Q: What does PBEsol ΔSCF on HSE06 geometries give for a Si atom (bonded to 4 O at 1.59 to 1.77 Å; 3.9 Å from the defect's centre; 3.0 Å into the amorphous SiO2 from the interface) at an O vacancy (charge +2; 4.6 Å into the amorphous SiO2 from the interface) in a stack of SiO2/4H-SiC(1-100) stack (remark: atoms' shifts narrowly missed their lab check; one small model of the interface; atoms move off their sites; the frozen core made Si's shifts 12% too large in test molecules; not converged with the cell's size)?
A: The core-level Si 2p binding-energy shift (relative to the same atom without the defect) is 0.97 eV and the initial-state part of the Si 2p shift (relative to the same atom without the defect) is 1.17 eV.

Q: What does optB88-vdW//rev-vdW-DF2 give for CHNC* dissociation into CH* and CN* on the Al/Ru-terminated RuAl(110) surface (remark: the same calculation in rev-vdW-DF2 missed its lab check)?
A: The activation barrier from the adsorbed reactant is 0.40 eV.

Q: What does r²SCAN with HSE06 band edges give for Ge incorporated on the As sublattice (Ge_As) in cubic Al8SbAs7 [F-43m] (an ordered alloy, on the 24g site with 4 Al neighbours at a mean 2.47 Å) (remark: this method missed its lab check)?
A: The highest stable charge is 0.00 e and the lowest stable charge is -1 e.

Task: estimate the r²SCAN result for an O atom (bonded to 2 In and 1 Ga; 2.64 Å from the defect) at interstitial H (charge +1; as a hydroxyl; nearest metals Ga at 2.5 Å, Ga at 2.7 Å, Ga at 2.7 Å, In at 2.7 Å and Ga at 3.3 Å) in amorphous In-Ga oxide (In:Ga = 1:2) (remark: such values missed their lab check; a learned potential made the glass).
Answer: quadrupole coupling C_Q of ¹⁷O 5.75 MHz and field-gradient asymmetry η 0.25